First-principles data

Crystal & Symmetry & System & Functional & Remark & Result \\
\hline
monoclinic HfO2 & P21/c & In on Hf's site next to In on Hf's site, charge -1, spin 1/2, about C1 symmetry & r²SCAN on HSE06 geometries & this charge is never the stable one & spin population summed over all Hf atoms -0.02 electrons; spin population summed over all In atoms -0.01 electrons; spin population summed over all O atoms 1.03 electrons \\
HfZrO4 & Pc & Sr on Hf's site next to Sr on Hf's site, polar orthorhombic phase, Hf and Zr in alternate (001) planes, charge -1, spin 1/2, about C1 symmetry & PBEsol on HSE06 geometries & this charge is never the stable one & spin population summed over all Hf atoms -0.01 electrons; spin population summed over all O atoms 0.99 electrons; spin population summed over all Sr atoms 0.03 electrons; spin population summed over all Zr atoms 0.00 electrons \\
beta-silicon nitride & - & Hf$_{\mathrm{Si}}$-Si$_{\mathrm{N}}$ pair, charge 0, spin 1/2, on the N site with 3 Si at a mean 1.74 Å, about C1 symmetry & r²SCAN on HSE06 geometries & - & spin population summed over all Hf atoms 0.20 electrons; spin population summed over all N atoms 0.25 electrons; spin population summed over all Si atoms 0.56 electrons \\
hafnon (hafnium silicate) & - & P$_{\mathrm{Si}}$-Si$_{\mathrm{Hf}}$ pair, charge 0, spin 1/2, about C1 symmetry & PBEsol on HSE06 geometries & - & spin population summed over all Hf atoms 0.01 electrons; spin population summed over all O atoms 0.38 electrons; spin population summed over all P atoms 0.00 electrons; spin population summed over all Si atoms 0.60 electrons \\